Calculated properties

## MgIn2GeN4 (I-42m)
DFT (r2SCAN) results
shear modulus: 70 GPa
Young modulus: 181 GPa

## Li2Te(111) covered by Au(111)
r²SCAN+rVV10 with HSE06 band edges results
remark: this method failed a lab check: a barrier's change between two metals on one substrate
Schottky barrier Φ_n: 1.52 eV
Schottky barrier Φ_p: 1.40 eV

## Ni3Ge/Si(001) Schottky junction
DFT (r2SCAN) results
interfacial energy γ: 0.155 J/m2

## Mo(111) grown on Cr2AlC(0001)
r²SCAN+rVV10 results
separation work: 4.57 J/m2
minimum distance across the interface d_min: 2.31 Å
Φ(Mo) − Φ(Cr2AlC): -0.720 eV

## KF(100)/hexagonal BN(0001)
r²SCAN+rVV10 with HSE06 band edges results
barrier height for holes going from KF to BN: -1.04 eV
barrier height for electrons going from BN to KF: 1.84 eV

## AgYTe2(001) grown on LaNbO4(110)
r²SCAN+rVV10 results
separation work: 0.539 J/m2
minimum distance across the interface d_min: 2.14 Å
interfacial dipole shift: 1.08 eV

## ScNbBC (Cmcm)
DFT (r2SCAN) results
theoretical density: 5.43 g cm⁻³
energy above the convex hull of competing phases: 121 meV per atom
cohesive energy (E_coh): 6.76 eV per atom
DOS at the Fermi level: 0.57 per eV per atom

## P63/mmc GaS(0001) on Ibam SiSe2(010)
r²SCAN+rVV10 results
separation work: 0.172 J/m2
minimum distance across the interface d_min: 3.66 Å
interfacial dipole shift: 0.0645 eV